15R-ZnS; Boltzmann equation in r2SCAN+rVV10; Wigner coherence term as a fraction of the total lattice thermal conductivity at 300 K (r2SCAN, Boltzmann transport) 1.00 %; lattice thermal conductivity anisotropy ratio κ_max/κ_min at 300 K (BTE, r2SCAN) 1.01; minimum over directions of the lattice thermal conductivity κ_l at 300 K from r2SCAN Boltzmann transport 34.39 W/m·K; average phonon linewidth-to-frequency ratio at 300 K from the Boltzmann transport equation with r2SCAN 1.60 %; average lattice thermal conductivity at 300 K (r2SCAN+rVV10) 34.7 W/m·K [observed: ZnS (phase not stated): thermal conductivity = 0.26 W/(cm K) (300 K)]
CdAlSbTe [R3m]; Boltzmann equation in r2SCAN+rVV10; Wigner coherence term as a fraction of the total lattice thermal conductivity at 300 K (r2SCAN, Boltzmann transport) 0.47 %; lattice thermal conductivity anisotropy κ_max/κ_min at 300 K (dispersion-corrected r2SCAN) 1.4; lattice thermal conductivity along the least conductive direction at 300 K (dispersion-corrected r2SCAN) 6.47 W/m·K; mean phonon Γ/ω (r2SCAN+vdW, 300 K) 1.0 %; BTE-calculated mean phonon thermal conductivity κ_ph at 300 K using the r²SCAN functional 8.18 W/m·K